First-principles data

Task: estimate the r²SCAN result for a (100)-oriented surface of rutile germania.
Answer: ionization energy 8.71 eV

Q: What does r²SCAN+rVV10 give for monoclinic BiMoO4 in P21/c, monoclinic?
A: The formation energy is -1.84 eV per atom.

Task: estimate the r²SCAN+rVV10 result for a (101)-oriented surface of monoclinic Bi4CaFr4Sr3 in Pm, monoclinic.
Answer: surface energy 0.36 J/m²

Task: estimate the r²SCAN result for a (103)-oriented surface of tetragonal vanadium phosphide (VP) in I41md, tetragonal (differently terminated).
Answer: surface energy 2.20 J/m²

Q: What does r²SCAN+rVV10 give for Sn3O2 in P21/c?
A: The formation energy is -1.11 eV per atom.

Q: What does r²SCAN+rVV10 give for trigonal CoIn2Te4 in P3m1, trigonal (remark: the magnetic order is undecided)?
A: The largest atomic moment is 2.14 μB and the magnetisation is 0.00 T.

Task: estimate the r²SCAN result for BaV4O6 in P4/mmm.
Answer: density 5.98 g/cm³, energy above competing phases 24 meV/atom, cohesive energy 6.04 eV/atom and states at Fermi level 0.33 per eV per atom

Q: What does r²SCAN give for a (110)-oriented surface of cubic AlMn2Nb in Fm-3m, cubic?
A: The work function is 4.32 eV.

Q: What does r²SCAN+U give for Li2CoO3 in Fddd?
A: The largest atomic moment is 0.94 μB, the magnetisation is 0.00 T and the lead of parallel spins over the best other order is -5 meV per magnetic atom.

Q: What does r²SCAN+rVV10 give for AuRuF7 in P-1?
A: The volume is 13.8 Å³ per atom.

Task: estimate the r²SCAN result for orthorhombic thallium lead iodide (TlPbI3) in Cmcm, orthorhombic.
Answer: electronic permittivity by r2SCAN 6.15

Task: estimate the r²SCAN result for the (101) surface of Fe5B3 in I4/mcm.
Answer: work function 4.59 eV

Q: What does r²SCAN+U give for tetragonal BiCaFeO4 in I4mm, tetragonal?
A: The density is 6.82 g/cm³ and the energy above competing phases is 117 meV/atom.

Q: What does r²SCAN give for tetragonal AgGeSn2Ta2TiZn in P4, tetragonal?
A: The volume is 18.4 Å³ per atom.

Task: estimate the r²SCAN result for rhombohedral Ge2N4Zr in R-3, rhombohedral.
Answer: density 5.02 g/cm³, energy above competing phases 100 meV/atom and cohesive energy 5.27 eV/atom

Task: estimate the r²SCAN+rVV10 result for SiO in Cmcm.
Answer: formation energy -1.84 eV per atom
As measured, SiO (amorphous) has a formation enthalpy of -103 kcal/mol.

Task: estimate the r²SCAN+rVV10 result for monoclinic F16TiY4 in P21, monoclinic.
Answer: density 4.24 g/cm³ and cohesive energy 6.03 eV/atom

Q: What does r²SCAN+rVV10 give for monoclinic LaS5SiY in P21/c, monoclinic?
A: The density is 3.63 g/cm³, the energy above competing phases is 58 meV/atom and the cohesive energy is 5.41 eV/atom.

Task: estimate the r²SCAN result for monoclinic N5ScSi3 in P21/m, monoclinic.
Answer: magnetic moment 0.00 μB per atom

Q: What does r²SCAN+rVV10 give for monoclinic InRu2Sb5 in Cc, monoclinic?
A: The formation energy is -0.16 eV per atom.

Task: estimate the r²SCAN result for monoclinic Ba4CuN3 in P2/m, monoclinic.
Answer: largest atomic moment 0.23 μB, magnetisation 0.00 T, size of the spin polarisation at Fermi level 41 % and lead of parallel spins over the best other order -59 meV per magnetic atom

Q: What does r²SCAN give for orthorhombic O5RuSr3 in Immm, orthorhombic?
A: The largest atomic moment is 1.08 μB, the magnetisation is 0.00 T, the size of the spin polarisation at Fermi level is 0.00 % and the lead of parallel spins over the best other order is -9 meV per magnetic atom.

Task: estimate the r²SCAN result for cubic Al2BMn3 in P4132, cubic.
Answer: formation energy -0.23 eV per atom

Q: What does r²SCAN give for rhombohedral aluminium phosphate (AlPO4) in R3c, rhombohedral?
A: The magnetic moment is 0.00 μB per atom.